Simulation summary

| formula | symmetry | system | theory | average volume per atom [Å³/atom] |
|---|---|---|---|---|
| ordered Mg<sub>0.5</sub>Zn<sub>0.5</sub>O | P-4m2, tetragonal | (001) in-plane biaxial strain of -3% | LDA | 11 |
| ordered GaAs<sub>0.75</sub>P<sub>0.25</sub> | P-43m, cubic | - | WC | 23 |